Computed values

At the HSE12s level, HfTi5Te18 (space group P1) (remark: doubtful: it includes the strain energy of another functional's geometry) shows an excess enthalpy over a mechanical mixture of P21/m HfTe3 and P21/m TiTe3 of 3.432 meV/atom.